DFT results

Within r2SCAN+rVV10, Eu(NH3)2(BH4)2 (Pbcn) is found to have a nearest neighbours (N–H) of 1.02 Å, a nearest neighbours (H–B) of 1.22 Å and a nearest neighbours (H–Eu) of 2.47 Å. NiSnSe (P213) was studied in r2SCAN, where its nearest neighbours (Ni–Se) equals 2.44 Å and its nearest neighbours (Ni–Sn) equals 2.58 Å. Within r2SCAN, Sr2PbHfO6 (P21/c) is found to have a nearest neighbours (Hf–O) of 2.08 Å, a nearest neighbours (Pb–O) of 2.17 Å and a nearest neighbours (Sr–O) of 2.51 Å. Sc2Pd3Sn2 (R3m) was studied in r2SCAN, where its nearest neighbours (Sc–Pd) equals 2.71 Å and its nearest neighbours (Pd–Sn) equals 2.76 Å. Li2Pb3PuS6 (C2/m) was studied in r2SCAN, where its nearest neighbours (Li–S) equals 2.69 Å, its nearest neighbours (Pu–S) equals 2.70 Å and its nearest neighbours (Pb–S) equals 2.87 Å. Y4Sn2N (I4/mmm) was studied in r2SCAN, where its nearest neighbours (Y–N) equals 2.34 Å and its nearest neighbours (Y–Sn) equals 3.15 Å. Within r2SCAN, Zr5Ga3S (P63/mcm) is found to have a nearest neighbours (Zr–S) of 2.57 Å and a nearest neighbours (Zr–Ga) of 2.85 Å. Within r2SCAN+U+rVV10, NaCuNpCl6 (P-31c) is found to have a nearest neighbours (Cu–Cl) of 2.54 Å, a nearest neighbours (Np–Cl) of 2.61 Å and a nearest neighbours (Na–Cl) of 2.76 Å. Mo2Rh3Ir3 (Amm2) was studied in r2SCAN, where its nearest neighbours (Ir–Ir) equals 2.69 Å and its nearest neighbours (Mo–Rh) equals 2.69 Å. Sr2CuGa3 (Fmmm) was studied in r2SCAN, where its nearest neighbours (Cu–Ga) equals 2.48 Å, its nearest neighbours (Sr–Cu) equals 3.32 Å and its nearest neighbours (Sr–Ga) equals 3.33 Å. Within r2SCAN, V5As4 (I4/m) is found to have a nearest neighbours (V–As) of 2.48 Å. Within r2SCAN, TiRh4Pt4 (Cm) is found to have a nearest neighbours (Rh–Rh) of 2.67 Å, a nearest neighbours (Rh–Pt) of 2.69 Å, a nearest neighbours (Ti–Rh) of 2.69 Å and a nearest neighbours (Pt–Pt) of 2.71 Å. K2NdTbSe4 (P2/m) was studied in r2SCAN+rVV10, where its nearest neighbours (Tb–Se) equals 2.89 Å, its nearest neighbours (Nd–Se) equals 2.96 Å and its nearest neighbours (K–Se) equals 3.26 Å. Yb4AmO(BO3)3 (Cm) was studied in r2SCAN, where its nearest neighbours (B–O) equals 1.37 Å, its nearest neighbours (Yb–O) equals 2.23 Å and its nearest neighbours (Am–O) equals 2.35 Å. Within r2SCAN+U, V2O3F3 (P1) is found to have a nearest neighbours (V–O) of 1.61 Å and a nearest neighbours (V–F) of 1.89 Å. elemental gallium (Ga) (C2/m) was studied in r2SCAN, where its nearest neighbours (Ga–Ga) equals 2.69 Å. La2Pd2Sn (Immm) was studied in r2SCAN, where its nearest neighbours (Pd–Pd) equals 2.73 Å, its nearest neighbours (Pd–Sn) equals 2.88 Å and its nearest neighbours (La–Pd) equals 3.02 Å. Within r2SCAN+U, WSb3(PO4)6 (R3) is found to have a nearest neighbours (P–O) of 1.50 Å, a nearest neighbours (W–O) of 1.89 Å and a nearest neighbours (Sb–O) of 1.95 Å. Within r2SCAN+rVV10, Ag2Zn2Cl7 (C2/m) is found to have a nearest neighbours (Zn–Cl) of 2.23 Å and a nearest neighbours (Ag–Cl) of 2.52 Å. Within r2SCAN, Zr3RuCu2 (P-3m1) is found to have a nearest neighbours (Zr–Cu) of 2.79 Å and a nearest neighbours (Zr–Ru) of 2.81 Å. Within r2SCAN+rVV10, C21H18O7 (P1) is found to have a nearest neighbours (H–O) of 1.07 Å, a nearest neighbours (C–H) of 1.08 Å, a nearest neighbours (C–O) of 1.21 Å and a nearest neighbours (C–C) of 1.36 Å. Within r2SCAN+U, NaCu6InO8 (Pm-3) is found to have a nearest neighbours (Cu–O) of 1.95 Å, a nearest neighbours (In–O) of 2.31 Å and a nearest neighbours (Na–O) of 2.47 Å. Ti7TaN8 (Fm-3m) was studied in r2SCAN, where its nearest neighbours (Ti–N) equals 2.11 Å and its nearest neighbours (Ta–N) equals 2.14 Å. Within r2SCAN, Na4HF3 (Pm-3m) is found to have a nearest neighbours (Na–F) of 2.32 Å and a nearest neighbours (Na–H) of 2.32 Å.